First-principles data

Mg2IrGa (P63/mmc) / r2SCAN+rVV10 / density: 7.48 g/cm³ / energy above competing phases: -38 meV/atom / cohesive energy: 4.04 eV/atom / states at Fermi level: 0.51 per eV per atom